Simulation summary

RPBE//rev-vdW-DF2 predicts that the reaction SiH4* + Br* -> SiH3* + HBr* on silicon-terminated NbSi2(10-12) precovered with 6.5 Br/nm² (supercell area of 1.53 nm²) (remark: the barrier may be too high, as the path starts above the reactants' lowest state; the surface itself rearranges; the layer rearranges into a higher form than its reference, and a lower one may exist; it binds differently on the clean surface; the clean surface's value is doubtful) has a transition-state energy relative to that on the clean surface, both referenced to the gas phase of 2.31 eV.
r²SCAN+rVV10//rev-vdW-DF2 gives (CH3)3CNH2* → CH3C(CH2)(CH3)NH2* + H* on Ru(0001) precovered with 4.9 C2H5/nm² (supercell area of 1.02 nm²) (remark: the same calculation in rev-vdW-DF2 missed its lab check on clean surfaces' barriers; the layer has a lower arrangement that the search missed; the layer rearranges into a higher form than its reference, and a lower one may exist; the search may have missed a lower arrangement of the layer) a transition-state energy relative to that on the clean surface, both referenced to the gas phase of 1.14 eV.
r²SCAN+rVV10//rev-vdW-DF2 gives the reaction Ir(MeCp)(chd)* → Ir(MeCp)* + chd* on Ir(111) precovered with 5.6 CO per nm² (1.61 nm² cell, chd: 1,3-cyclohexadiene) (remark: the same calculation in rev-vdW-DF2 missed its lab check on clean surfaces' barriers; the clean surface's value is doubtful; DFT didn't follow the whole path; it binds differently on the clean surface) a transition-state energy relative to that on the clean surface, both referenced to the gas phase of -0.54 eV.
optB88-vdW//rev-vdW-DF2 gives the surface reaction N2H4(ads) → NH2NH(ads) + H(ads) on Cp-covered Rh(211) (1.7 Cp nm⁻²) (supercell area of 1.78 nm²) (remark: the same calculation in rev-vdW-DF2 missed its lab check on clean surfaces' barriers; the search may have missed a lower arrangement of the layer; the clean surface's cell may differ in width) a transition-state energy relative to that on the clean surface, both referenced to the gas phase of 0.22 eV.
optB88-vdW//rev-vdW-DF2 gives the reaction Cu(dmap)2* → Cu(dmap)* + dmap* on Al-terminated θ-CuAl2(001) precovered with 5.5 C2H5 per nm² (1.83 nm² cell, dmap: 1-dimethylamino-2-propoxide) (remark: the same calculation in rev-vdW-DF2 missed its lab check on clean surfaces' barriers; the surface itself rearranges; the layer rearranges into a higher form than its reference, and a lower one may exist; the clean surface was searched harder than the layer; the clean surface's value is doubtful) a transition-state energy relative to that on the clean surface, both referenced to the gas phase of 4.11 eV.
RPBE//rev-vdW-DF2 gives the reaction IrCl(CO)3* → Ir(CO)3* + Cl* on Si-terminated IrSi(011) (axes b < a < c) precovered with 7.6 CH3 per nm² (supercell area of 1.57 nm²) (remark: the saddle has no imaginary mode on a rigid slab; the surface itself rearranges; the layer rearranges into a higher form than its reference, and a lower one may exist; it binds differently on the clean surface) a transition-state energy relative to that on the clean surface, both referenced to the gas phase of 4.46 eV.
RPBE//rev-vdW-DF2 gives the reaction SiH3CH3* → SiH2CH3* + H* on Si-terminated CoSi2(111) precovered with 3.4 (EtCp) per nm² (supercell area of 1.49 nm²) (remark: the layer has a lower arrangement that the search missed; the barrier may be too high, as the path starts above the reactants' lowest state; the clean surface's cell may differ in width; it binds differently on the clean surface) a transition-state energy relative to that on the clean surface, both referenced to the gas phase of 1.56 eV.
optB88-vdW//rev-vdW-DF2 gives the reaction MoO2Br2* → MoO2Br* + Br* on Si-terminated Mo3Si(110) precovered with 7.4 Br per nm² (1.35 nm² cell) (remark: the same calculation in rev-vdW-DF2 missed its lab check on clean surfaces' barriers; only an estimate, as no saddle converged; it binds differently on the clean surface) a transition-state energy relative to that on the clean surface, both referenced to the gas phase of 4.04 eV.
r²SCAN+rVV10//rev-vdW-DF2 predicts that the reaction MoHCp(CO)3* → MoH(CO)3* + (Cp)* on Mo(110) precovered with 11.4 O per nm² (supercell area of 1.75 nm²) (remark: the same calculation in rev-vdW-DF2 missed its lab check on clean surfaces' barriers; the layer has a lower arrangement that the search missed; the barrier may be far too high, as the path may not begin at the reactant's lowest pose; the layer rearranges into a higher form than its reference, and a lower one may exist; DFT didn't follow the whole path; the clean surface's value is doubtful) has a transition-state energy relative to that on the clean surface, both referenced to the gas phase of 4.42 eV.
r²SCAN+rVV10//rev-vdW-DF2 predicts that the decomposition of AlH(CH3)2* to Al(CH3)2* + H* over Al/Rh-terminated RhAl(110) in the presence of coadsorbed CH3 (7.9 nm⁻²) (supercell area of 1.01 nm²) (remark: the same calculation in rev-vdW-DF2 missed its lab check on clean surfaces' barriers; the surface itself rearranges; the layer rearranges into a higher form than its reference, and a lower one may exist; it binds differently on the clean surface; the clean surface's value is doubtful) has a transition-state energy relative to that on the clean surface, both referenced to the gas phase of 2.09 eV.
RPBE//rev-vdW-DF2 gives the reaction Al(CH3)2Cl* → Al(CH3)Cl* + CH3* on Al-terminated RuAl(100) precovered with 2.5 acac per nm² (1.61 nm² cell, acac: acetylacetonate) (remark: the saddle has no imaginary mode on a rigid slab; it binds differently on the clean surface; the clean surface's cell may differ in width) a transition-state energy relative to that on the clean surface, both referenced to the gas phase of 1.13 eV.
optB88-vdW//rev-vdW-DF2 predicts that the dissociation of adsorbed Al(CH3)2Cl into adsorbed Al(CH3)2 and Cl on the F-covered, Al-terminated Al3Ti(110) surface (15.0 F nm⁻²) (supercell area of 1.4 nm²) (remark: the same calculation in rev-vdW-DF2 missed its lab check on clean surfaces' barriers; the layer has a lower arrangement that the search missed; the surface itself rearranges; the layer rearranges into a higher form than its reference, and a lower one may exist; may include a further rebuilding of the surface; only an estimate, as no saddle converged; it binds differently on the clean surface; the clean surface's value is doubtful) has a transition-state energy relative to that on the clean surface, both referenced to the gas phase of -0.27 eV.